(010) surface of YF3, reaction Y* + 3 F* + 3 H(Me2amd)(g) → Y vacancy + Y(Me2amd)3(g) + 3 HF(g) (Me2amd = N,N'-dimethylacetamidinate) at a top Y atom (originally bonded to 8 F), 1.66 nm² cell / ωB97M-V//r²SCAN+rVV10 (remark: r2SCAN+rVV10 missed its lab check on which materials etch) / overall reaction energy per atom removed 7.62 eV